Computed values

When B on Ga's site next to Cd on Ga's site in wurtzite GaN (P63mc) (charge 0, spin 1/2, about C1 symmetry, nucleus: Ga with 4 N at 1.93 to 2.00 Å, 4.39 Å from the atom with the most spin) is calculated with DD-PBE0 on HSE06 geometries (remark: the isotropic part lacks core polarization), the A$_{iso}$(⁶⁹Ga) is 3.91 MHz and the dipolar hyperfine coupling T(⁶⁹Ga) (A∥ = A$_{iso}$ + 2T) is 7.16 MHz.